ReMo2S5Se, two-dimensional (2D) nanosheet by PBEsol (remark: doubtful: it includes the strain energy of another functional's geometry) -> E_f -0.71 eV per atom